DFT results

An O atom (of a hydroxyl; neighbours In at 2.23 Å (which has 5 O), In at 2.28 Å (6 O), In at 2.52 Å (6 O); H at 0.974 Å; 0.97 Å from the defect) at interstitial H (charge +1; as a hydroxyl; nearest metals In at 2.4 Å, In at 2.6 Å, Ga at 2.9 Å, In at 3.0 Å and Ga at 3.1 Å) in InGaZnO4 with an amorphous structure was studied in HSE06 on r2SCAN geometries (remark: such values missed their lab check; a learned potential made the glass), where its ¹⁷O C_Q equals -6.02 MHz and its quadrupolar asymmetry parameter ηQ equals 0.85.